Calculated properties

V_In near the In0.5Ga0.5As/InP(001) interface, with the In0.5Ga0.5As pseudomorphic, 5.1 Å from interface 1 on the In0.5Ga0.5As side, site with 4 As neighbors
functional: HSE
remark: one site in one model; one charge is only metastable; the defect moves or rebonds away from this site; not converged with the cell's size; this method missed its lab check; includes rebonding
vertical level above valence band of In0.5Ga0.5As (charge +2 to +1): 0.43 eV
relaxation energy after the vertical transition (charge +2 to +1): 0.67 eV
mass-weighted displacement ΔQ between the charge states (+2/+1): 33.8 amu^½ Å